First-principles data

* triclinic Ni₁₁Ge₂O₁₆ (P1̄), temperature: 300: HSE06 (remark: without scattering by spins, k-mesh untested) κL along the highest-κL direction (BTE, HSE06, 300 K) 15.49 W/mK, average lattice thermal conductivity without isotope scattering at room temperature from the Boltzmann transport equation using HSE06 14.32 W/mK, phonon thermal conductivity along a at room temperature from the BTE with HSE06 force constants 14.53 W/mK, κph,b (300 K, HSE06 BTE) 14.05 W/mK, component of the lattice thermal conductivity tensor along c at room temperature (DFT-HSE06, BTE) 14.47 W/mK
* tetragonal Ba₃PdO₄ (I4/mmm): the Bethe-Salpeter equation (on r²SCAN's bands) lowest singlet exciton binding energy from the Bethe–Salpeter equation 1.494 eV, energy of the first bright exciton relative to the lowest singlet exciton 1214 meV, offset above S1 of the lowest singlet exciton that is not optically dark 1214 meV, total oscillator strength per unit volume of the lowest-energy bright exciton 0.77 per nm³, f_osc (first bright exciton, optimal polarization) 1.2 per nm³, exciton singlet–triplet splitting 422.4 meV